Bi3WO7 (C2) was studied in HSE06, where its theoretical band-gap energy equals 1.57 eV. SrSnO2 (Pmmn, orthorhombic) was studied in r2SCAN+rVV10, where its theoretical band-gap energy equals 1.33 eV. Na3AsSO3·7H2O (P21) was studied in r2SCAN, where its theoretical band-gap energy equals 4.20 eV. Within r2SCAN, Sr3Ga4O9 (P-1) is found to have a theoretical band-gap energy of 3.55 eV. K3Sm2ErSe6 (C2/m, monoclinic) was studied in HSE06 (remark: 4f levels left out), where its theoretical band-gap energy equals 2.67 eV. Measurements on Ag2Te (P21/c) find a band gap of 0.06 eV (bulk). Within HSE06, silver telluride (Ag2Te) (P4/nmm, tetragonal) is found to have a theoretical band-gap energy of 0.00 eV. Within r2SCAN, CsUBS4 (P21/m, monoclinic) is found to have a theoretical band-gap energy of 0.67 eV. Within HSE06, Ni3Cu2Ge2 (R-3m, rhombohedral) is found to have a theoretical band-gap energy of 0.00 eV.